DFT results

MgZnScAl3O8 (space group R3m, No. 160) was studied in GGA-PBE (remark: doubtful: it includes the strain energy of another functional's geometry), where its heat of formation equals -2.8 eV/atom.
The (11-20) surface of CdInAlO4 (space group R3m) (8.4 Å film) was studied in GGA-PBE, where its ionisation energy equals 5.8 eV.
A neutral Hf-on-Ti antisite in HfTiO4 (space group P-421m) (24-atom cell) was studied in GGA-PBE, where its calculated largest eigenvalue gap in the neighborhood of the Fermi level equals 2.467 eV and its calculated HOMO-LUMO gap equals 2.467 eV. In the lab, HfTiO4 (orthorhombic, Pbcn) shows an optical gap of 3.42 eV (film, annealed, indirect allowed transition, XPS Hf:Ti 0.38:0.62, optical absorption).
a (001)-oriented B1 lutetium mononitride surface (11.9 Å slab) was studied in WC (remark: doubtful: it includes the strain energy of another functional's geometry), where its surface energy σ equals 1.3 J/m².
Within PET-OMat-S (machine-learned potential), BiVC2 (space group P3m1, No. 156) (remark: doubtful: it includes the strain energy of another functional's geometry) is found to have a heat of formation of 0.8 eV/atom.
Zn on the Co site in fluorite-type cobalt disilicide (1-in-8 replacement) was studied in GGA-PBEsol (remark: doubtful: it includes the strain energy of another functional's geometry), where its substitution energy equals 2.3 eV.
SnSi4CGe4 (space group Imm2) was studied in r2SCAN+D3(BJ) (remark: doubtful: it includes the strain energy of another functional's geometry), where its heat of formation equals 0.2 eV/atom.
Cd on the Ga site in Be4ReGa (space group F-43m, No. 216) (1-in-4 replacement) was studied in WC (remark: doubtful: it includes the strain energy of another functional's geometry), where its substitution energy equals 1.2 eV.
a (10-10)-oriented Nb2N3 surface (space group P-3m1, No. 164) (5.2 Å slab) was studied in DFT-LDA, where its WF equals 3.7 eV.
Within GGA-PBEsol, a (001)-oriented surface of YNbO4 (yttrium niobate) (space group P21, No. 4) (15.8 Å slab) (remark: doubtful) is found to have an electron affinity of 1.2 eV.
a (110)-oriented TiTaSi4 surface (space group F222, No. 22) (8.3 Å slab) was studied in PET-OMat-S (machine-learned potential), where its surface energy σ equals 2.3 J/m².
a (001)-oriented scheelite-type yttrium arsenate surface (8.4 Å slab) was studied in GGA-PBEsol, where its ionisation energy equals 7.4 eV.